First-principles data

InAl3P2Sb2 (#25)
functional: PBE
electron effective mass: 0.13 m0

AlGa5As4Sb2 (#1)
functional: WC
remark: doubtful: the gap is so narrow that the bands may be inverted
electron effective mass: 0.02 m0

Al2SeS (#186), atomically thin sheet, 1 layer
functional: PBEsol+D3(BJ)
remark: doubtful
electron effective mass: 0.50 m0

MgZn4Te5 (#160)
functional: r2SCAN
electron effective mass: 0.12 m0

Ca4SiI4 (P-43m)
functional: LDA
electron effective mass: 0.18 m0

MgCdHg3ZnTe6 (#1)
functional: PBE
electron effective mass: 0.04 m0

In6P4SbAs (#8)
functional: r2SCAN
electron effective mass: 0.04 m0

CdI2-type HfS2, atomically thin sheet, 3 layers
functional: GLLB-SC
remark: doubtful: the result may have an error that comes from the set-up or the analysis
electron effective mass: 0.44 m0

In4Se3S (#6)
functional: PBE+D3(BJ)
electron effective mass: 0.08 m0

NaLiTa2O6 (#146)
functional: PBE
electron effective mass: 0.91 m0

Li3InCo2O6 (#12)
functional: r2SCAN
electron effective mass: 1.92 m0

SnPtS4, atomically thin sheet
functional: PBEsol
electron effective mass: 0.56 m0

SnSiO4 (#7)
functional: PBEsol
electron effective mass: 0.64 m0

Ti2N2ClBr (#25), atomically thin sheet, 1 layer
functional: PBE+D3(BJ)
electron effective mass: 0.22 m0

In2GaAlO6 (#8)
functional: r²SCAN+D4
electron effective mass: 0.25 m0

Sb2S3 (#166), atomically thin sheet, 2 layers
functional: r²SCAN+D4
electron effective mass: 0.16 m0

Lu3InAl4O12 (R3)
functional: mBJ
electron effective mass: 0.57 m0

WMoSe3Te (#31), atomically thin sheet, 2 layers
functional: optB88-vdW
electron effective mass: 0.54 m0

Y4HfZrSi2O14 (Cm)
functional: PBE
electron effective mass: 0.50 m0

Zr4N4Cl3Br, atomically thin sheet
functional: PBE
electron effective mass: 0.32 m0

Sr4SeS3 (Pm-3m)
functional: PBE
electron effective mass: 0.41 m0

GeSiO3 (#148), atomically thin sheet, 2 layers
functional: LDA
electron effective mass: 1.05 m0

Sc5In3N8 (#35)
functional: PBEsol
remark: doubtful
electron effective mass: 0.44 m0

Ga2Al2GeO8 (#12)
functional: r2SCAN
electron effective mass: 0.36 m0

Na4MoWO8 (#216)
functional: PBEsol
remark: doubtful
electron effective mass: 7.35 m0

Al8C4S3O (R3m)
functional: PBEsol
electron effective mass: 0.32 m0

GaS (P-6m2), sheet, 2 layers
functional: r²SCAN+rVV10
electron effective mass: 0.51 m0

In4Ga4As3P5 (#38)
functional: LDA
electron effective mass: 0.04 m0

HfS3 (#11)
functional: optB88-vdW
electron effective mass: 0.64 m0

WMo2S3Se3 (#8), atomically thin sheet, 2 layers
functional: LDA
remark: doubtful
electron effective mass: 0.58 m0

Cu6In3AlGa2O12 (#162)
functional: BLYP
electron effective mass: 0.42 m0

InGa2Al2Sb5 (#160)
functional: r2SCAN
electron effective mass: 0.03 m0